First-principles data

DFT (PBE) run on delafossite PdCoO₂, +1.2% uniaxial strain along [11-20] (remark: doubtful) finished: N(E) within ~0.2 eV of E_F = 0.207 states/eV per atom